Calculations on a defect pair of silicon on the hafnium site and tungsten on the hafnium site (Si<sub>Hf</sub>–W<sub>Hf</sub>) in HfZrO<sub>4</sub> in Pc, no. 7 (polar orthorhombic phase, Hf and Zr in alternate (001) planes, charge -1, spin 3/2, about C1 symmetry, nucleus: W with 6 O at 2.06 to 2.18 Å, part of the defect and with the most spin) with PBEsol on HSE06 geometries yield an atomic spin population (Voronoi partitioning) of 1.979 electrons.
With HSE, we obtain for a defect pair of tungsten on the hafnium site and zirconium on the hafnium site (W<sub>Hf</sub>–Zr<sub>Hf</sub>) in monoclinic HfO<sub>2</sub> (charge 0, spin 1, about C1 symmetry, nucleus: Hf with 7 O at 2.04 to 2.25 Å, 3.41 Å from the atom with the most spin) an atomic spin population (Voronoi partitioning) of 0.005 electrons and a d contribution to the site's PAW-sphere spin magnetisation of 0.004 electrons.